DFT results

Compound & Space group & System & Theory & Formation enthalpy [eV/atom] & measured \\
\hline
WNi9Pt2 & Immm & - & r2SCAN meta-GGA & -0.05 & - \\
MoSi2-type FeAl2 & I4/mmm & - & r2SCAN meta-GGA & -0.26 & FeAl2 (P-1): formation enthalpy -18.9 kcal/mol (298 K) \\
Li$_2$ZnGaAlS$_5$ & P2$_1$ & - & r2SCAN+rVV10 & -1.25 & - \\
Ni$_{17}$Rh$_2$O$_{20}$ & P-1 & - & r2SCAN+U & -1.17 & - \\
Ag$_2$MnTeO$_6$ & P-31c & - & r2SCAN+U+rVV10 & -1.11 & - \\
Zr$_6$Al$_4$N$_3$ & Cmcm & - & r2SCAN meta-GGA & -1.13 & - \\
Ag$_2$Ru$_2$O$_7$ & Fd-3m & - & r2SCAN+U & -0.64 & - \\
magnesium nitride & Pbcn & without spin polarization & r2SCAN meta-GGA & -0.84 & Mg3N2 (Ia-3): formation enthalpy -0.9558 eV/atom (298 K) \\
Au3GeTe4 & I-42m & - & r2SCAN+rVV10 & 0.00 & - \\
Y$_2$Ni & P3m1 & - & GGA-PBEsol & -0.24 & - \\
Cs$_2$GaAlTe$_4$ & I-42m & - & r2SCAN+rVV10 & -0.92 & - \\
La$_3$Al$_5$O$_{12}$ garnet & - & - & r2SCAN meta-GGA & -3.49 & - \\
KSr$_3$GeSe$_3$ & P-42m & without spin polarization & r2SCAN meta-GGA & -1.78 & - \\
Li$_4$Zn$_2$GaSbS$_8$ & P1 & - & r2SCAN+rVV10 & -1.00 & - \\
TaIrSn & P4$_2$/mmc & - & r2SCAN meta-GGA & -0.54 & - \\
NaScSnO4 & Pmc21 & - & r2SCAN meta-GGA & -2.60 & - \\